Computed values

compound	space group	method	formation energy [eV per atom]
Sr3Fe2NbO9	P-3m1	r²SCAN+U	-2.70
Mg3NiRh2Sn3	P-62m	r2SCAN	-0.39